formula  system  theory  vL along c at constant D [km s⁻¹]
wurtzite Al0.83Sc0.17N with In on 4.17% of the cation sites  stress-free, one quasi-random Al38Sc8In2N48 cell  DFT-LDA  9.34